Simulation summary

Q: What does RPBE give for the Cu adatom on fcc Cu(311) (ideal cut) (remark: not checked against measurements)?
A: The formation energy (against the bulk) is 0.18 eV.